- Mg2SnSiN4 [No. 121]: r2SCAN+D3(BJ) orientationally averaged effective hole mass (harmonic average) 1.382 m0
- SnPb5Te6 [No. 162]: PET-OMat-S (machine-learned potential) GH 17.39 GPa, Young's modulus (Voigt–Reuss–Hill average) 44.90 GPa, maximum phonon frequency at Γ (simulation cell) 106.3 cm^-1, energy relative to the composition-weighted average of PbTe and SnTe in their P63/mmc forms 1.528 meV per atom, isotropic Poisson ratio (VRH) 0.291, aggregate compressional wave velocity VP 2.812 km s⁻¹
- Cd3In3P3Se2S [No. 8], at 1 GPa: DD-r2SCANH theoretical band gap 1.76 eV
- Mg2TaN3 [No. 15]: DFT-HSE06 heat of formation -1.18 eV/atom
- Cu5Ga [Cmmm], -1% biaxial strain in the (001) plane: PET-OMat-S (machine-learned potential) (remark: without LO-TO splitting) highest-frequency Γ mode without LO–TO splitting 223 cm^-1
- Pb3CdSSe3 [Imm2], +0.5% biaxial strain in the (001) plane: DFT-HSE06 theoretical band gap 1.37 eV
- InFeF6 [No. 2], -0.5% uniaxial strain along [11-20]: DFT-r2SCAN maximum phonon frequency at Γ (simulation cell) 610.9 cm^-1, largest single-site spin moment (m_max) 4.190 μ_B
- CuLi [No. 221]: GW (G0W0@PBEsol) theoretical band gap 0.00 eV